Ca3AuAl3Ge2 in P31m, neutral Ca vacancy, 27-atom cell; r²SCAN; average outward breathing displacement of the defect's nearest neighbours: -0.051 Å; displacement d_max of the most displaced host atom: 0.153 Å
SnPtGe in F-43m, #216, neutral antisite Ge on the Sn sublattice, periodic cell with 24 atoms; r²SCAN; average outward breathing displacement of the defect's nearest neighbours: -0.095 Å; displacement d_max of the most displaced host atom: 0.095 Å